First-principles data

Task: estimate the ωB97X-D3(BJ) result for gaseous BMe2(acac)⁻ (doublet, anion of: (acetylacetonato)dimethylborane).
Answer: B Hirshfeld charge 0.12 e, Hirshfeld charge on each CH3 ligand -0.22 e, Hirshfeld fragment charge q(acac) -0.69 e, B Hirshfeld spin population 0.02, lowest spin population on any one methyl ligand from Hirshfeld analysis 0.00 and highest methyl ligand spin population (Hirshfeld) 0.01